Simulation summary

| compound | space group | functional | result |
|---|---|---|---|
| BaLa2PtO5 | P4/mbm | DFT-r2SCAN | mean on-site interatomic force constant (IFC) for Ba 64 N/m; mean on-site interatomic force constant (IFC) for La 196 N/m; mean on-site interatomic force constant (IFC) for Pt 420 N/m; mean on-site interatomic force constant (IFC) for O 150 N/m |
| AlMoO4 | Cmmm | r2SCAN+U | mean on-site interatomic force constant (IFC) for Al 262 N/m; mean on-site interatomic force constant (IFC) for Mo 482 N/m; mean on-site interatomic force constant (IFC) for O 255 N/m |
| MnSnSb2O8 | Cmmm | r2SCAN+U | mean on-site interatomic force constant (IFC) for Mn 172 N/m; mean on-site interatomic force constant (IFC) for Sn 403 N/m; mean on-site interatomic force constant (IFC) for Sb 526 N/m; mean on-site interatomic force constant (IFC) for O 227 N/m |
| kesterite-type Cu2ZnSiSe4 | - | DFT-r2SCAN | mean on-site interatomic force constant (IFC) for Cu 63 N/m; mean on-site interatomic force constant (IFC) for Zn 99 N/m; mean on-site interatomic force constant (IFC) for Si 218 N/m; mean on-site interatomic force constant (IFC) for Se 151 N/m |
| Ni4Nb2O9 | Pbcn | r2SCAN+U | mean on-site interatomic force constant (IFC) for Ni 199 N/m; mean on-site interatomic force constant (IFC) for Nb 515 N/m; mean on-site interatomic force constant (IFC) for O 215 N/m |
| Li2C2 | Immm | DFT-r2SCAN | mean on-site interatomic force constant (IFC) for Li 57 N/m; mean on-site interatomic force constant (IFC) for C 491 N/m |
| beta-WCl6 | - | r2SCAN+rVV10 | mean on-site interatomic force constant (IFC) for W 360 N/m; mean on-site interatomic force constant (IFC) for Cl 109 N/m |
| Ag3NbSe4 | P-43m | r2SCAN+rVV10 | mean on-site interatomic force constant (IFC) for Ag 73 N/m; mean on-site interatomic force constant (IFC) for Nb 296 N/m; mean on-site interatomic force constant (IFC) for Se 136 N/m |
| CaPdPt2O6 | Cmmm | DFT-r2SCAN | mean on-site interatomic force constant (IFC) for Ca 144 N/m; mean on-site interatomic force constant (IFC) for Pd 355 N/m; mean on-site interatomic force constant (IFC) for Pt 623 N/m; mean on-site interatomic force constant (IFC) for O 262 N/m |
| ScFeSi | Pnma | DFT-r2SCAN | mean on-site interatomic force constant (IFC) for Sc 140 N/m; mean on-site interatomic force constant (IFC) for Fe 135 N/m; mean on-site interatomic force constant (IFC) for Si 168 N/m |
| YZnSn | P63/mmc | DFT-r2SCAN | mean on-site interatomic force constant (IFC) for Y 98 N/m; mean on-site interatomic force constant (IFC) for Zn 92 N/m; mean on-site interatomic force constant (IFC) for Sn 121 N/m |
| ZnO | P63mc | DFT-r2SCAN | mean on-site interatomic force constant (IFC) for Zn 176 N/m; mean on-site interatomic force constant (IFC) for O 206 N/m |
| Ba3As2P | P-62m | r2SCAN+rVV10 | mean on-site interatomic force constant (IFC) for Ba 69 N/m; mean on-site interatomic force constant (IFC) for As 80 N/m; mean on-site interatomic force constant (IFC) for P 93 N/m |
| NbO | Pm-3m | DFT-r2SCAN | mean on-site interatomic force constant (IFC) for Nb 233 N/m; mean on-site interatomic force constant (IFC) for O 209 N/m |
| Ti3O3N2 | Cmc21 | DFT-r2SCAN | mean on-site interatomic force constant (IFC) for Ti 312 N/m; mean on-site interatomic force constant (IFC) for O 215 N/m; mean on-site interatomic force constant (IFC) for N 262 N/m |
| Cu2V2O7 | Fdd2 | DFT-r2SCAN | mean on-site interatomic force constant (IFC) for Cu 193 N/m; mean on-site interatomic force constant (IFC) for V 735 N/m; mean on-site interatomic force constant (IFC) for O 247 N/m |